Simulation summary

In the lab, bulk Sc2Se3 (Fddd) shows a band gap of 2.13 eV. We ran sX-LDA on a 2D slab of Sc2Se3 [R-3m, #166] (1 layer) and found that its calculated VBM–CBM gap is 2.09 eV. We ran DFT-HSE06 on TiVIn [I4mm] and found that its calculated VBM–CBM gap is 0.00 eV. Experimentally, bulk LaSF (tetragonal, PbFCl type, P4/nmm) has an optical gap of 3.0 eV (diffuse reflectance). When the (11-20) surface of LaSF [P-6m2, #187] (16.4 Å film) is calculated with DFT (LDA), the calculated VBM–CBM gap is 1.63 eV. When MoRu2Ni2 [Fmm2, #42] is calculated with DFT-HSE06, the calculated VBM–CBM gap is 0.00 eV. When Y4Co2In3Ga [Cm, #8] is calculated with DFT-PBEsol, the calculated VBM–CBM gap is 0.00 eV. When PtSnS [Pca21] is calculated with MS0, the calculated VBM–CBM gap is 0.70 eV. When the (1 0 0) surface of CaPd4Bi2 [P42/mnm, #136] (4.0 Å film) is calculated with DFT-HSE06, the calculated VBM–CBM gap is 0.00 eV. We ran DFT (LDA) on Ba4Pt4Ga6SnPb [P1] and found that its calculated VBM–CBM gap is 0.00 eV. We ran DFT-HSE06 on the (1 0 0) surface of In3Sn [I4/mmm, #139] (9.4 Å film) and found that its calculated VBM–CBM gap is 0.00 eV. When the (10-10) surface of ScCoGe [P-62m, #189] (5.5 Å film) is calculated with HSE12s, the calculated VBM–CBM gap is 0.00 eV. When the (10-10) surface of Mg3La3Au2In [P-62m, #189] (19.6 Å film) is calculated with DFT-PBEsol, the calculated VBM–CBM gap is 0.00 eV. We ran DFT-PBEsol on the (100) surface of Sr3As2 [Immm] (6.8 Å film) and found that its calculated VBM–CBM gap is 0.00 eV.